{"formula": "GeH2(NH2)2 + NH3 → GeH(NH2)3 + H2 (gas-phase protonolysis)", "xc": "transition-state theory with Eckart tunneling on ωB97M-V//ωB97X-D3(BJ)", "remark": "this method missed its lab check on rates", "log10 of the fraction of collisions leading to reaction at 100 °C (high-pressure limit)": -27.1, "log10 of the fraction of collisions leading to reaction at 200 °C (high-pressure limit)": -22.5, "log10 of the fraction of collisions leading to reaction at 300 °C (high-pressure limit)": -19.5, "log10 of the fraction of collisions leading to reaction at 400 °C (high-pressure limit)": -17.3}
{"formula": "baddeleyite-type HfO2", "case": "pair made of N at the O position and Y at the Hf position, charge -1, spin 1/2, on the O site with 4 Hf at a mean 2.20 Å, about C1 symmetry, nucleus: O with 4 Hf at 2.12 to 2.30 Å, 2.6 Å from the atom with the most spin", "xc": "DFT-HSE06", "remark": "this charge is never the stable one", "smallest-magnitude principal value of the ¹⁷O hyperfine tensor [MHz]": -7.67, "intermediate-magnitude principal value of the ¹⁷O hyperfine tensor [MHz]": -7.80, "¹⁷O A-tensor eigenvalue of largest magnitude [MHz]": -23.5, "core-polarisation term of the isotropic ¹⁷O HFCC [MHz]": 4.01}
{"formula": "the reaction AlH2(Cp)* → AlH(Cp)* + H* on Al-terminated NiAl(100)", "xc": "RPBE//rev-vdW-DF2", "TS energy vs. gas-phase reactant [eV]": -1.42}
{"formula": "MoSi2", "sg": "I4/mmm, No. 139", "case": "unsupported Ø 2.04 nm nanowire with [100] axial orientation, made, 78 atoms per unit cell, composition Mo26Si52, T = 300 K, transport along the wire axis, projected onto atomic spheres", "xc": "DFT-r2SCAN", "remark": "magnetic here, unlike the bulk, perhaps spuriously; functionals differ widely on its moments; its moments gain little, and may vanish with more k-points", "relative contribution of under-coordinated atoms to the ballistic conductance [%]": 67.0}
{"formula": "hexagonal La2O3", "sg": "P-3m1", "case": "Hf on La's site next to interstitial O, charge +2, spin 1/2, about C1 symmetry, nucleus: La with 8 O at 2.34 to 3.03 Å, 2.77 Å from the atom with the most spin", "xc": "DFT-HSE06", "remark": "the isotropic part lacks core polarization", "A_iso(¹³⁹La) [MHz]": -16.0, "axial component T of the ¹³⁹La A-tensor (A∥ = a_iso + 2T) [MHz]": -1.08}
{"formula": "theta-Al2O3", "sg": "C2/m, No. 12", "case": "pair made of F at the O position and Mg at the Al position, charge +1, spin 1/2, on the O site with 3 Al at a mean 1.83 Å and the Al site with 6 O at a mean 1.93 Å, about C1 symmetry, nucleus: O with 3 Al at 1.77 to 1.87 Å, 2.63 Å from the atom with the most spin", "xc": "r²SCAN on HSE06 geometries", "remark": "HSE06, which gave the structure, may spread the hole too far; in a test radical the isotropic part was over 25% off the all-electron value", "isotropic part of the ¹⁷O hyperfine tensor [MHz]": -13.0, "anisotropic ¹⁷O hyperfine coupling constant b (A∥ = a + 2b) [MHz]": -12.8}
{"formula": "HfO2/SiO2 on Si(001)", "case": "Si atom (bonded to 1 O at 1.65 Å and 3 Si at 2.33 to 2.37 Å; bonded to the added O; 1.9 Å into the Si from the Si/SiO2 interface at the channel's upper face) at interstitial O (charge 0; 0.8 Å into the Si from the Si/SiO2 interface at the channel's upper face) in a stack", "xc": "r²SCAN ΔSCF on HSE06 geometries", "remark": "atoms' shifts narrowly missed their lab check; one small model of the interface; the frozen core made Si's shifts 12% too large in test molecules", "Si 2p CLS vs. the average BE inside defect-free Si [eV]": 0.69}
{"formula": "aq. reaction producing H2O + Ge(OGeH3)4 from H2O2 + Ge(GeH3)(OGeH3)3", "case": "1 molar in pure water, molecules treated as undissociated, explicit solvent omitted", "xc": "r²SCAN-D4/SMD//B3LYP-D4", "remark": "checked against only a few measurements", "free-energy change ΔG from reactants to products at 25 °C [kJ/mol]": -362.6}